Calculated properties

| Formula | Space group | System | Method | Calculated lowest direct band-gap energy E_dir [eV] |
|---|---|---|---|---|
| CaZrN2 | R-3m | (0001) in-plane biaxial strain of -0.5% | GLLB-SC | 2.484 |